Computed values

compound	space group	system	functional	mean atomic volume [Å³/atom]
LuInO2Se	P2/m	at 10 GPa	PBEsol	16.1